α-cristobalite SiO2(101) surface with 4.9 single silanol groups per nm², Hf atom (bonded to 4 Cl, and to 2 O of the surface) of intact adsorbed HfCl4, at a coverage of 0.61/nm² / HSE06 ΔSCF on r²SCAN+rVV10 geometries (remark: not checked against measurements; less sure for a transition metal in a compound) / core-level Hf 4f7/2 binding-energy shift (relative to Hf bonded to 4 Cl in gaseous HfCl4) -0.78 eV